Calculated properties

Within RPBE//rev-vdW-DF2, the formation of 2 carbon adatoms from surface-bound C2 on the ruthenium (10-11) face (remark: not checked against measurements) is found to have an energy of reaction with all species adsorbed separately of -1.48 eV.